DFT results

With PBEsol-1/2, we obtain for Ruddlesden–Popper Sr4Ti3O10 an Eg^dir − Eg (PBEsol-1/2) of 0.36 eV.